Calculated properties

- MgHgS2 (space group Cm), (010) surface, 6.2 Å film: SCAN+rVV10 ionization energy 6.11 eV
- CdHg2Zn2Se5 (space group R3m), (11-20) surface, 6.3 Å film: HSE06 ionization energy 6.05 eV